1. Ti9Mn9Al2 in P42/m, No. 84: PBEsol total magnetic moment per atom 0.30 μB per atom
2. PrPtPb in F-43m, No. 216: r2SCAN (remark: 4f moments left out; the magnetic order is undecided) total magnetic moment per atom 0.19 μB per atom
3. GaSnO2 in R-3m, No. 166: r2SCAN total magnetic moment per atom 0.00 μB per atom
4. AlC3N5 in P21/c, No. 14: r²SCAN+rVV10 total magnetic moment per atom 0.00 μB per atom
5. TiNb2O5 in P-1, No. 2: r²SCAN+U (remark: the magnetic order is undecided) total magnetic moment per atom 0.06 μB per atom
6. sinhalite (MgAlBO4): r²SCAN+rVV10 total magnetic moment per atom 0.00 μB per atom
7. Mn2Zn3Sb4 in R3m: r²SCAN+rVV10 total magnetic moment per atom 0.00 μB per atom
8. TcSi in P213: r2SCAN total magnetic moment per atom 0.00 μB per atom
9. SiTe2Se2 in P31: r²SCAN+rVV10 total magnetic moment per atom 0.00 μB per atom
10. K2Ti5Te8 in P2/m, No. 10: r2SCAN (remark: the magnetic order is undecided) total magnetic moment per atom 0.40 μB per atom
11. W2GeSi3 in Pmma: r2SCAN total magnetic moment per atom 0.00 μB per atom
12. Mn3Fe3Si2P in P-62m: r2SCAN total magnetic moment per atom 1.55 μB per atom